Calculated properties

formula	symmetry	system	theory	remark	result
TiTaMoAl	P4mm, No. 99	Nb_{Ta}, 1 out of 8	HSE06 hybrid DFT	-	mean density of states in a window of roughly ±0.4 eV centred on E_F 0.381 states/eV per atom
Au₃AgZn₄ (112̄0)	R3̄m, No. 166	4.4 Å thick film	r2SCAN meta-GGA	-	mean density of states in a window of roughly ±0.2 eV centred on E_F 0.358 states/eV per atom
CdAlSbSe	R3m	-	HSE06 hybrid DFT	-	atomic volume 29.0 Å³/atom
CaAuIn₂ (110)	Cmcm, No. 63	8.4 Å thick film	MACE-MPA-0 (machine-learned potential)	-	surface energy per unit area 0.73 J m⁻²
monoclinic Ba₂BiSbO₆ (010)	-	9.0 Å thick film	DFT (PBEsol)	-	electron affinity 4.11 eV
HfZrSnN	P6̄m2, No. 187	Zrᵢ[0], relative to the pure elements, supercell of 32 atoms	SevenNet-l3i5 (machine-learned potential)	-	E_form 4.33 eV
MgSnZn₂O₄ (010)	Cm, No. 8	8.4 Å thick film	HSE06 hybrid DFT	doubtful: the cells may differ in a second way, such as a distortion that only some of them made, so their differences needn't come from the stated change	computed minimum direct band gap 1.938 eV
ordered Hf₀.₅Zr₀.₅Ge	Pmc2₁, No. 26	Ga_{Ge} (next to 2 Ge, 4 Hf and 3 Zr), 1 out of 16	r2SCAN meta-GGA	-	cell parameter a 3.900 Å; lattice parameter b 5.377 Å; c-axis lattice parameter 7.049 Å; mean distance between the dopant and its 9 nearest neighbours 2.779 Å; per-atom volume change ΔV/V_0 0.022 %